Simulation summary

[LAK on r²SCAN geometries] a-InGaZnO (In:Ga:Zn = 4:2:3), hydroxyl's O at interstitial H (charge +1) (remark: such values missed their lab check; a learned potential made the glass; some sites aren't minima in HSE06; some sites include a lasting rearrangement of the glass): average absolute ¹⁷O quadrupole coupling constant C_Q for 24 sites = 5.47 MHz, lower end of the range of ¹⁷O C_Q magnitudes across 24 sites = 3.60 MHz, largest absolute ¹⁷O quadrupole coupling constant C_Q among 24 sites = 7.01 MHz, SD (1σ) of abs(C_Q) for ¹⁷O over 24 sites = 1.05 MHz, average absolute quadrupolar coupling constant C_Q of O-17, 4 sites bonded to 3 In = 6.14 MHz
[r2SCAN meta-GGA] a-InGaZnO (In:Ga:Zn = 1:4:1), O atom (of those within 4 Å) whose 1s level changes most at an O vacancy holding one H (charge +1) (remark: such values missed their lab check; a learned potential made the glass; some sites include a lasting rearrangement of the glass): average absolute ¹⁷O quadrupole coupling constant C_Q for 24 sites = 4.87 MHz, lower end of the range of ¹⁷O C_Q magnitudes across 24 sites = 2.42 MHz, largest absolute ¹⁷O quadrupole coupling constant C_Q among 24 sites = 6.70 MHz, SD (1σ) of abs(C_Q) for ¹⁷O over 24 sites = 1.17 MHz, mean abs(C_Q) of ¹⁷O bonded to 2 Ga and 1 Zn (3 sites) = 4.87 MHz, average absolute quadrupolar coupling constant C_Q of O-17, 9 sites bonded to 3 Ga = 5.72 MHz
[r2SCAN meta-GGA] amorphous InGaZnO4 generated with a cooling rate of 3 K/ps, O atom (of those within 4 Å) whose 1s level changes most at an O vacancy (charge +2) (remark: such values missed their lab check; a learned potential made the glass; some sites aren't minima in HSE06; some sites include a lasting rearrangement of the glass): average absolute quadrupolar coupling constant C_Q of O-17, 3 sites bonded to 3 In = 5.66 MHz, ¹⁷O quadrupole coupling constant magnitude C_Q averaged over the 4 sites where the ¹⁷O bonds to 1 In, 1 Ga and 1 Zn = 4.30 MHz, ¹⁷O quadrupole coupling constant magnitude C_Q averaged over the 4 sites where the ¹⁷O bonds to 1 In, 1 Ga and 2 Zn = 2.69 MHz
[r2SCAN meta-GGA] indium zinc oxide (amorphous, 2 In per 1 Zn), hydroxyl's O at interstitial H (charge -1; with two electrons trapped on metals) (remark: such values missed their lab check; a learned potential made the glass; most sites may ionize in a larger cell; some sites aren't minima in HSE06; most sites include a lasting rearrangement of the glass; most sites are probably less stable than at charge +1): average absolute ¹⁷O quadrupole coupling constant C_Q for 33 sites = 5.41 MHz, lower end of the range of ¹⁷O C_Q magnitudes across 33 sites = 4.08 MHz, largest absolute ¹⁷O quadrupole coupling constant C_Q among 33 sites = 7.53 MHz, SD (1σ) of abs(C_Q) for ¹⁷O over 33 sites = 0.80 MHz, average absolute quadrupolar coupling constant C_Q of O-17, 6 sites bonded to 2 In = 5.56 MHz, mean abs(C_Q) of ¹⁷O bonded to 2 In and 1 Zn (7 sites) = 5.29 MHz